Simulation summary

Within GW (G0W0@HSE06), Br3IMgRb2 (space group #71) (at p = 1.5 GPa) is found to have a computed min. direct gap of 6.498 eV. Within hybrid DFT (HSE06), Bi2O6Zn (space group #58) (lattice parameters set to NiBi2O6 values) is found to have a computed min. direct gap of 1.076 eV and a median optical transition energy of 3.168 eV. As measured, unstrained Bi2O6Zn (P42/mnm) has an optical gap of 1.53 eV (diffuse reflectance). CuGaO6Si2 (space group #146) (ε_biax = +2% in the (0001) plane) was studied in hybrid DFT (HSE06), where its computed min. direct gap equals 2.466 eV, its strain energy Es equals 11.77 meV atom⁻¹ and its average in-plane normal stress (+ tensile, − compressive) equals 10.71 GPa. Within DFT (PBEsol), Al4As4InSb (space group #119) is found to have a computed min. direct gap of 0.837 eV. Within DFT (r2SCAN), SrHOCl (space group P63mc) is found to have a computed min. direct gap of 5.703 eV. Al3As3InP (space group #25) (-1.6% axial strain in the [001] direction) was studied in DD-RSH-CAM, where its computed min. direct gap equals 1.996 eV. Within DFT (r2SCAN), F6GaTl (space group #148) is found to have a computed min. direct gap of 3.654 eV. Within DFT (r2SCAN), Zr3TiO8 (space group P-43m) is found to have a computed min. direct gap of 3.892 eV. S3SeSn2 (space group #156) (+3% biaxial strain in (0001), no Poisson relaxation) was studied in rev-vdW-DF2, where its computed min. direct gap equals 0.769 eV. Within hybrid DFT (HSE06), AlGaHfMgO6 (space group #146) is found to have a computed min. direct gap of 6.493 eV. AsGe2P2SbZn2 (space group #1) was studied in hybrid DFT (HSE06), where its computed min. direct gap equals 1.252 eV. AuCu3S2 (space group #155) (+1.5% axial strain in the [0001] direction) was studied in evGW0@PBEsol, where its computed min. direct gap equals 1.844 eV.